1. TaZn<sub>3</sub> (P-6m2): MACE-MPA-0 (machine-learned potential) elastic tensor component C<sub>44</sub> 39.91 GPa, ν<sub>VRH</sub> 0.397, aggregate compressional wave velocity V<sub>P</sub> 3.519 km s⁻¹, v<sub>t</sub> (polycrystal) 1.457 km s⁻¹, Debye temperature Θ<sub>D</sub> from the average sound velocity 195.8 K
2. Cu<sub>3</sub>Hg<sub>2</sub>In<sub>3</sub>Te<sub>8</sub> (P-4): DFT-PBEsol elastic tensor component C<sub>44</sub> 25.11 GPa, ν<sub>VRH</sub> 0.332, aggregate compressional wave velocity V<sub>P</sub> 3.317 km s⁻¹, v<sub>t</sub> (polycrystal) 1.663 km s⁻¹, Debye temperature Θ<sub>D</sub> from the average sound velocity 177.2 K
3. KAgTe (P4/nmm): PET-OMAD-S (machine-learned potential) elastic tensor component C<sub>44</sub> 11.77 GPa, ν<sub>VRH</sub> 0.271, aggregate compressional wave velocity V<sub>P</sub> 2.865 km s⁻¹, v<sub>t</sub> (polycrystal) 1.606 km s⁻¹, Debye temperature Θ<sub>D</sub> from the average sound velocity 172.8 K
4. Ba<sub>3</sub>Au<sub>2</sub>Zn<sub>2</sub>As<sub>4</sub> (P-3m1): BLYP elastic tensor component C<sub>44</sub> 23.70 GPa, ν<sub>VRH</sub> 0.271, aggregate compressional wave velocity V<sub>P</sub> 3.502 km s⁻¹, v<sub>t</sub> (polycrystal) 1.964 km s⁻¹, Debye temperature Θ<sub>D</sub> from the average sound velocity 213.1 K